According to r2SCAN+rVV10, Y2O (Fddd) has an average DOS within approximately ±0.4 eV of the Fermi level of 0.592 states/eV per atom.

At the hybrid DFT (HSE06) level, a (001)-oriented film of Bi₄Pt₂Rh (about 12 Å thick (on the ordered crystal's own axes), with Sn for the outermost Bi) shows an average DOS within approximately ±0.2 eV of the Fermi level of 0.441 states/eV per atom.

At the MVS level, a neutral phosphorus interstitial in AlGa₃P₄ (P1̄, No. 2) (32-atom cell) (remark: doubtful: the moment doesn't fit the electron count, so bands are partly filled on this k-mesh) shows a net spin magnetization integrated over the cell of 0.890 Bohr magnetons and a largest local magnetic moment (spin contribution) of 0.195 Bohr magnetons.

At the DFT (r2SCAN) level, GaInRb₂As₂O (Cm, No. 8) shows a θD from the mean sound velocity of 230.9 K.

At the DFT (r2SCAN) level, Sn₂Si₅C (Cm, No. 8) shows a volume per atom of 20.3 Å3/atom.

According to MACE-MPA-0 (machine-learned potential), neutral nitrogen in an interstitial position in Al₆CoRu₅ (P4/mmm, No. 123) (24-atom cell, from the pure elements) has a formation energy E_f of 0.95 eV.

At the rVV10 level, MnTe₂ (P3̄m1, No. 164) shows a lattice constant a of 3.923 angstrom and a unit-cell edge length c of 6.025 angstrom.

According to hybrid DFT (HSE06), the (100) surface of YbRu2Ge2 (I4/mmm) (8.4 Å film) has a work function of 4.33 eV.

At the HISS level, the (1 1 0) Ta₂TiSe₄ surface (C2/m, No. 12) (13.1 Å film) shows a magnetization M of 0.21 Bohr magnetons per atom.

At the hybrid DFT (HSE06) level, the (1 1 0) GaRh₂Mn surface (Fm3̄m, No. 225) (6.3 Å film) (remark: doubtful: it includes the strain energy of another functional's geometry) shows an E_surf of 1.89 J/m^2.

At the vdW-DF3-opt2 level, the (1 0 0) Pd₃Mo surface (I4/mmm, No. 139) (7.7 Å film) shows an average DOS within approximately ±0.2 eV of the Fermi level of 1.072 states/eV per atom.

At the r2SCAN+D3(BJ)-ATM level, a neutral zinc vacancy (6-fold site) in SnZn₄GeO₈ (C2/m, No. 12) (28-atom cell) shows a net spin magnetization integrated over the cell of 2 Bohr magnetons and a largest local magnetic moment (spin contribution) of 0.416 Bohr magnetons.

According to DFT (r2SCAN), a silicon-for-carbon substitution (next to 2 Cr, 3 Ta and 1 Ti) in Ta₃CrTi₂C₆ (P1̄, No. 2) (1 in 12) has an average DOS within approximately ±0.4 eV of the Fermi level of 0.295 states/eV per atom, a net spin magnetization integrated over the cell of 0.005 Bohr magnetons and a largest local magnetic moment (spin contribution) of 0.006 Bohr magnetons.

At the PBEsol+DMFT level, Sn₃InNi₂ (P4₂/mcm, No. 132) shows a long-time d-shell moment in the paramagnet (maximum over sites) of 0.040 Bohr magnetons, a maximum equal-time d-shell moment of 0.950 Bohr magnetons and a m*/m_band of 1.107.

At the DFT (PBEsol) level, MnMgCd₆S₄Se₄ (P2/m, No. 10) shows an average nearest-neighbor distance around Mn (CN = 6) of 2.661 angstrom and an average nearest-neighbor distance around Mg (CN = 6) of 2.715 angstrom.

At the hybrid DFT (HSE06) level, a (100) film of ZrIrSi (about 13 Å thick, with Ge for the outermost Si) shows a calculated band-gap energy of 0.00 eV.

According to hybrid DFT (HSE06), a nickel-for-cobalt substitution in CoAuO₂ (P6₃/mmc, No. 194) (1 in 8) has a calculated energy of the lowest unoccupied state relative to the highest occupied state of 0.000 eV, a net spin magnetization integrated over the cell of 1 Bohr magnetons and a largest local magnetic moment (spin contribution) of 1.594 Bohr magnetons.

According to PBEsol+DMFT, a (001)-oriented film of Al₂Cr (about 12 Å thick, with Mg for the outermost Al) has a long-time d-shell moment in the paramagnet (maximum over sites) of 3.524 Bohr magnetons and a maximum equal-time d-shell moment of 3.724 Bohr magnetons.

At the SevenNet-l3i5 (machine-learned potential) level, a neutral As vacancy (site 4 of 4) in In5AlAs6 (R3) (48-atom cell, from the pure elements) shows a formation energy E_f of 2.16 eV.

According to hybrid DFT (HSE06), Cd₃PbSe₂TeS (Fmm2, No. 42) has an average nearest-neighbor distance around S (CN = 4) of 2.645 angstrom.

At the DFT (r2SCAN) level, the (1 0 0) CuMgBa surface (P4/nmm, No. 129) (10.8 Å film) shows an average DOS within approximately ±0.2 eV of the Fermi level of 0.777 states/eV per atom.

At the DFT (r2SCAN) level, In₃AlO₆ (Cm, No. 8) shows a volume per atom of 12.2 Å3/atom.

According to DFT (r2SCAN), the (0 0 1) Fe₂Y₅ surface (C2/c, No. 15) (10.3 Å film) has an E_surf of 1.28 J/m^2.

According to HSE03, the (1 0 0) NbTi₄N₄ surface (I4/m, No. 87) (6.7 Å film) (remark: doubtful: it includes the strain energy of another functional's geometry) has an E_surf of 2.41 J/m^2.